Calculated properties

With r2SCAN meta-GGA, we obtain for Si at the Σ3 (111)[1-10] symmetric tilt grain boundary in fcc Al (one solute atom per 0.83 nm²) (remark: this method missed its lab check) a segregation energy at the preferred site with respect to the substitutional position in bulk Al (negative = exothermic) of -0.04 eV.